Simulation summary

CoAl(110) slab with one O atom substituted at the Co site 2.1 Å below its Al/Co-terminated surface, off-site relaxation of O; r2SCAN+rVV10 on rescaled rev-vdW-DF2 geometries (remark: the same calculation in rev-vdW-DF2 missed its lab check on pure metals; the slab may have a lower magnetic state; metastable, as the impurity lies over 1 eV lower away from the site); formation energy of substitutional O from gaseous H₂O, yielding H₂ gas and ferromagnetic bulk Co 1.45 eV; solute segregation energy (zero at the corresponding site 4.1 Å deep, negative where this site is more stable) -0.36 eV
wet-etch step in which HF in water breaks the Ga-P bond of the GaP cluster model Ga(OH)₂(H₂O)-PH₂, pathway with the entering group first bound to the metal, at 1 M etchant with 4 more explicit waters; ωB97M-V/SMD//B3LYP-D4 (remark: this method missed its lab check; the metal has fewer neighbors than in many solids, so may react far more easily than its film; the metal may hold too few waters; ωB97M-V's barriers on metals are below measured ones); Gibbs free energy barrier at 25 °C (largest rise from the reactants or any preceding minimum, including off-path minima) 73.3 kJ/mol; common logarithm of the transition-state theory (TST) rate per bond per second in 1 molar etchant at 25 °C -0.1
Br⁻ formation from gaseous SiF₃Br by electron-induced ion-pair dissociation, leaving SiF₃⁺; ωB97M-V//ωB97X-D3(BJ) (remark: not checked against measurements); reaction threshold energy from thermochemistry at 0 K 10.02 eV
the gas-phase reaction GaEt3(thf) → GaEt3 + THF, thf: tetrahydrofuran; r2SCAN-D4//PBE0-D3(BJ) (remark: this method missed its lab check); BDE at 298 K 59.9 kJ/mol